DFT results

crystal & system & theory & remark & isotropic ¹⁷O hyperfine coupling a [MHz] & axial ¹⁷O hyperfine coupling b (A∥ = a + 2b) [MHz] \\
\hline
m-HfO₂ & Nb incorporated on the Hf sublattice complexed with Ca incorporated on the Hf sublattice, charge -2, spin 1/2, about C1 symmetry, nucleus: O with 3 Hf at 2.08 to 2.28 Å and 1 Nb at 2.27 Å, 2.27 Å from the atom with the most spin & r2SCAN on HSE06 geometries & in a test radical the isotropic part was over 25% off the all-electron value & -3.23 & -3.15 \\